crystal  space group  case  theory  atomic volume [Å³ per atom]
hexagonal La2SSe2  P-6m2, no. 187  biaxially strained by +1.2% in the (10-10) plane  PBE  35.5